{"compound": "Al6Ga2Ru", "space_group": "P-62m, no. 189", "method": "LDA", "density of states within about 0.2 eV of the Fermi level [states/eV per atom]": 0.276}